DFT results

As measured, Gd2O3 (phase not stated) has a density of 7.41 g/cm³ (theoretical (fully dense)). DFT (PBEsol) predicts that hexagonal Gd$_2$O$_3$ (P$\bar{3}$m1, trigonal) has a length of lattice vector a of 3.706 Å, a c-axis length of 5.834 Å, a crystal density of 8.677 g/cm^3, a mean nearest-neighbour (NN) spacing of 2.299 Å, a minimum distance from Gd to its nearest neighbors of 2.229 Å and a distance from Gd to its farthest first-shell neighbor of 2.581 Å.
DFT (r2SCAN) predicts that CaMgGa2Al (I-4m2) has a length of lattice vector a of 4.275 Å, a c-axis length of 11.39 Å, a crystal density of 3.682 g/cm^3 and a mean nearest-neighbour (NN) spacing of 2.712 Å.
DFT (PBEsol) gives La2CrRu3P4 (P-4m2) a length of lattice vector a of 4.153 Å, a c-axis length of 9.558 Å, a crystal density of 7.626 g/cm^3 and a mean nearest-neighbour (NN) spacing of 2.523 Å.
DFT (r2SCAN) predicts that CoNi$_3$Sn$_2$ (P$\bar{3}$m1, trigonal) has a length of lattice vector a of 4.222 Å, a c-axis length of 5.236 Å, a crystal density of 9.707 g/cm^3, a mean nearest-neighbour (NN) spacing of 2.502 Å, a minimum distance from Sn to its nearest neighbors of 2.444 Å and a distance from Sn to its farthest first-shell neighbor of 2.811 Å.
r2SCAN+D3(BJ) gives Ta$_4$SeS$_{11}$ (Pm, monoclinic) (+2% biaxial strain in the (010) plane) a length of lattice vector a of 9.658 Å, a unit-cell parameter b of 3.377 Å, a c-axis length of 10.02 Å, a crystal density of 6.138 g/cm^3, a mean nearest-neighbour (NN) spacing of 2.470 Å and a minimum distance from Se to its nearest neighbors of 2.456 Å.
hybrid DFT (HSE06) gives Cd$_4$SSe$_2$Te (Amm2, orthorhombic) (at 8 GPa) a length of lattice vector a of 4.192 Å, a unit-cell parameter b of 8.388 Å, a c-axis length of 11.90 Å, a crystal density of 6.089 g/cm^3, a mean nearest-neighbour (NN) spacing of 2.528 Å and a minimum distance from Se to its nearest neighbors of 2.540 Å.
DFT (r2SCAN) predicts that Ta4SnC2Se (P-6m2) (+1.5% uniaxial strain along [1-100]) has a length of lattice vector a of 3.380 Å, a c-axis length of 12.55 Å, a crystal density of 12.74 g/cm^3, a mean nearest-neighbour (NN) spacing of 2.364 Å, a minimum distance from C to its nearest neighbors of 2.195 Å and a distance from C to its farthest first-shell neighbor of 2.225 Å.
As measured, Tm2O2S (P-3m1) has a = 3.747, c = 6.538 Å (La2O3 type) and a density of 8.59 g/cm³ (X-ray). DFT (PBEsol) predicts that Tm2O2S (P-3m1) has a length of lattice vector a of 3.713 Å, a c-axis length of 6.455 Å, a crystal density of 8.659 g/cm^3 and a mean nearest-neighbour (NN) spacing of 2.336 Å.